First-principles data

compound; space group; system; method; calculated E_gap [eV]
BaSrCdPBi (100); Cmc21; 6.9 Å thick film; hybrid DFT (HSE06); 0.59
intermetallic TaV2Mn3 (101); P4/mmm; 8.3 Å thick film; hybrid DFT (HSE06); 0.00
strontium gallium aluminum selenide (SrGaAlSe4); P4/nbm; -; HISS; 3.15
intermetallic NiCu5 (010); Amm2; 3.8 Å thick film; vdW-DF2; 0.00
InGaAl2B2P6; P1; -; hybrid DFT (HSE06); 1.46
VS; P-6m2; (11-20) surface, 6.2 Å film; PBEsol+DMFT; 0.00
Ir2Rh3; P21/m; -; TM; 0.00
Ag6NbSbSe6Te2; R3m; -; N12-SX; 1.48
intermetallic TaPd2Zn (110); P4/mmm; 6.0 Å thick film; mBEEF; 0.00
HfTaNbWSi2; Cm; -; PBEsol+DMFT; 0.00
cesium thallium oxide (CsTlO2); C2/m; -; DD-PBE0; 2.34
manganese rhodium phosphide (MnRhP); Pnma; (010) surface plane, 3.6 Å thick film; hybrid DFT (HSE06); 0.00
intermetallic Pt2Ni; I4/mmm; -; DFT (r2SCAN); 0.00
lanthanum gallium oxide (La3GaO); C2/m; (010) surface plane, 8.7 Å thick film; r2SCAN+D3(BJ)-ATM; 0.00
Ti2N2O (010); Cmc21; 9.0 Å thick film; N12-SX; 3.26
Cd2HgS2Se (010); Imm2; 6.3 Å thick film; hybrid DFT (HSE06); 2.02